According to PET-OMat-S (machine-learned potential), tetragonal Ge₃S₂Se (space group I4/mmm, tetragonal) has a lowest Γ-point phonon frequency excluding acoustic modes (imaginary reported as negative) of -128.7 cm⁻¹. According to Tersoff (force field), trigonal ordered Si₀.₅Ge₀.₅ (space group P-3m1, trigonal) (+1.6% biaxial strain in the (11-20) plane) has a lowest Γ-point phonon frequency excluding acoustic modes (imaginary reported as negative) of 142.8 cm⁻¹. At the PBE+D3 level, a two-dimensional (2D) nanosheet of ordered In₀.₅Ga₀.₅Se shows a lowest Γ-point phonon frequency excluding acoustic modes (imaginary reported as negative) of 44.73 cm⁻¹. According to PET-OMat-S (machine-learned potential), ScMn2Sb2 (space group P-3m1) has a lowest Γ-point phonon frequency excluding acoustic modes (imaginary reported as negative) of 65.13 cm⁻¹. At the GGA-PBEsol level, trigonal scandium aluminum nitride (ScAl₅N₆) (space group P3m1, trigonal) shows a lowest Γ-point phonon frequency excluding acoustic modes (imaginary reported as negative) of 86.47 cm⁻¹, a mean electronic dielectric constant ε_∞ of 5.088, a static refractive index n(0) averaged over directions of 2.256 and a n_e − n_o of 0.004. At the GGA-PBE level, BiAl3O6 (space group R3) shows a lowest Γ-point phonon frequency excluding acoustic modes (imaginary reported as negative) of 125.4 cm⁻¹, a mean electronic dielectric constant ε_∞ of 4.749, a static refractive index n(0) averaged over directions of 2.179 and a n_e − n_o of 0.000. According to GGA-PBE, tetragonal ordered Hf₀.₅Ti₀.₅O₂ (space group P-4m2, tetragonal) (on the lattice of HfZrO4) has a lowest Γ-point phonon frequency excluding acoustic modes (imaginary reported as negative) of -163.4 cm⁻¹, a mean electronic dielectric constant ε_∞ of 6.798, a static refractive index n(0) averaged over directions of 2.607 and a n_e − n_o of -0.399. Experimentally, Hf0.5Ti0.5O2 (orthorhombic, Pbcn) has a refractive index of 2.2 (film, at 550 nm, annealed, XPS Hf:Ti 0.38:0.62). According to MACE-MPA-0 (machine-learned potential), monoclinic ordered Hf₀.₅Ti₀.₅Se₂ (space group P2₁/m, monoclinic) has a lowest Γ-point phonon frequency excluding acoustic modes (imaginary reported as negative) of 42.66 cm⁻¹. According to GGA-PBE, cubic perovskite LAO has a lowest Γ-point phonon frequency excluding acoustic modes (imaginary reported as negative) of 134.6 cm⁻¹. According to DFT-LDA, tetragonal ordered Cd₀.₅Zn₀.₅Te (space group P-4m2, tetragonal) has a lowest Γ-point phonon frequency excluding acoustic modes (imaginary reported as negative) of 44.35 cm⁻¹. According to PET-MAD-S 1.6 (machine-learned potential), cubic magnesium zirconium nitride (Mg₄ZrN₄) (space group P-43m, cubic) has a lowest Γ-point phonon frequency excluding acoustic modes (imaginary reported as negative) of 222.1 cm⁻¹. According to SevenNet-0 (machine-learned potential), Ag2NiSn (space group Pmmn) has a lowest Γ-point phonon frequency excluding acoustic modes (imaginary reported as negative) of 17.20 cm⁻¹. According to GGA-PBE, cubic perovskite calcium titanate has a lowest Γ-point phonon frequency excluding acoustic modes (imaginary reported as negative) of -144.9 cm⁻¹ and a mean electronic dielectric constant ε_∞ of 6.288. As measured, CaTiO3 (Pnma) has an electronic permittivity of 6 (square of refractive index). According to GGA-PBE, cubic tin carbide (Sn₃C₅) (space group P-43m, cubic) has a lowest Γ-point phonon frequency excluding acoustic modes (imaginary reported as negative) of 141.9 cm⁻¹. At the SevenNet-l3i5 (machine-learned potential) level, hexagonal Ti₃In intermetallic (space group P6₃/mmc, hexagonal) (on the lattice of Ti3Al) shows a lowest Γ-point phonon frequency excluding acoustic modes (imaginary reported as negative) of 81.29 cm⁻¹. According to GGA-PBEsol, hexagonal LaHg₂ intermetallic (space group P6/mmm, hexagonal) has a lowest Γ-point phonon frequency excluding acoustic modes (imaginary reported as negative) of 47.34 cm⁻¹. According to PET-MAD-S 1.6 (machine-learned potential), TiNb3WC5 (space group R3m) has a lowest Γ-point phonon frequency excluding acoustic modes (imaginary reported as negative) of 73.25 cm⁻¹. According to GGA-PBEsol, NaCl-type strontium telluride (+0.8% biaxial strain in the (001) plane) has a lowest Γ-point phonon frequency excluding acoustic modes (imaginary reported as negative) of 114.7 cm⁻¹. According to GFN1-xTB (tight binding), graphite (carbon) (space group P6₃/mmc, hexagonal) (+3% biaxial strain in the (0001) plane, other dimensions held) (remark: doubtful: differences from other cells or methods may come from unequal k-meshes, smearings or other settings) has a lowest Γ-point phonon frequency excluding acoustic modes (imaginary reported as negative) of -27.63 cm⁻¹. At the MACE-MPA-0+D3(BJ) (machine-learned potential) level, hexagonal MoSSe (space group P6₃mc, hexagonal) (+0.8% biaxial strain in the (0001) plane) shows a lowest Γ-point phonon frequency excluding acoustic modes (imaginary reported as negative) of 23.51 cm⁻¹. According to GGA-PBEsol, delta-tungsten mononitride (space group P-6m2, hexagonal) (at 4 GPa) has a lowest Γ-point phonon frequency excluding acoustic modes (imaginary reported as negative) of 482.0 cm⁻¹. According to GGA-PBEsol, monoclinic scandium indium nitride (Sc₅InN₆) (space group C2/m, monoclinic) has a lowest Γ-point phonon frequency excluding acoustic modes (imaginary reported as negative) of 126.5 cm⁻¹. According to r²SCAN, CeO2 (space group P42/mnm) has a lowest Γ-point phonon frequency excluding acoustic modes (imaginary reported as negative) of 64.96 cm⁻¹ and a mean electronic dielectric constant ε_∞ of 5.682. In the lab, CeO2 (fluorite, Fm-3m) shows an electronic permittivity of 5.31. According to PET-OMat-S (machine-learned potential), cubic PTO (space group Pm-3m, cubic) (at 8 GPa) has a lowest Γ-point phonon frequency excluding acoustic modes (imaginary reported as negative) of -138.0 cm⁻¹. At the MACE-MPA-0+D3(BJ) (machine-learned potential) level, α-titanium nitride bromide (space group Pmmn, orthorhombic) (-4.5% uniaxial strain along [001]) shows a lowest Γ-point phonon frequency excluding acoustic modes (imaginary reported as negative) of 82.71 cm⁻¹. According to r²SCAN, trigonal WMo₂ intermetallic (space group P-3m1, trigonal) (-1% biaxial strain in the (0001) plane) has a lowest Γ-point phonon frequency excluding acoustic modes (imaginary reported as negative) of 188.2 cm⁻¹. According to MACE-MPA-0 (machine-learned potential), Ba3Zr2Te7 (space group I4/mmm) has a lowest Γ-point phonon frequency excluding acoustic modes (imaginary reported as negative) of -38.87 cm⁻¹. At the MACE-MPA-0 (machine-learned potential) level, trigonal AuPdSn₂ intermetallic (space group P-31m, trigonal) shows a lowest Γ-point phonon frequency excluding acoustic modes (imaginary reported as negative) of 45.55 cm⁻¹. According to GGA-PBEsol, hexagonal ThAl₂ intermetallic (space group P6/mmm, hexagonal) (+1.2% uniaxial strain along [0001]) has a lowest Γ-point phonon frequency excluding acoustic modes (imaginary reported as negative) of 143.7 cm⁻¹. According to GGA-PBEsol, cubic hafnia (space group Fm-3m, cubic) (at 12 GPa) has a lowest Γ-point phonon frequency excluding acoustic modes (imaginary reported as negative) of 279.5 cm⁻¹ and a mean electronic dielectric constant ε_∞ of 5.211. In experiments on HfO2 (phase not stated) at ambient pressure, the electronic permittivity is 4 (refractive index squared). According to MACE-MPA-0+D3(BJ) (machine-learned potential), 1T-HfSe2 (space group P-3m1) (+3% biaxial strain in the (0001) plane) has a lowest Γ-point phonon frequency excluding acoustic modes (imaginary reported as negative) of 108.7 cm⁻¹. According to PET-OMat-S (machine-learned potential), orthorhombic Ni₂FeCo intermetallic (space group Pmm2, orthorhombic) has a lowest Γ-point phonon frequency excluding acoustic modes (imaginary reported as negative) of 135.2 cm⁻¹.